Calculated properties

Calculations on BaRhCoSb2 [I-4m2] with PET-OMat-S (machine-learned potential) yield a stiffness matrix element C44 of 24.55 GPa, a Poisson's ratio (Voigt–Reuss–Hill average) of 0.328, an aggregate compressional wave velocity VP of 3.065 km/s, a transverse elastic wave velocity in the polycrystal of 1.550 km/s and a Debye characteristic temperature from elastic data of 177.7 K.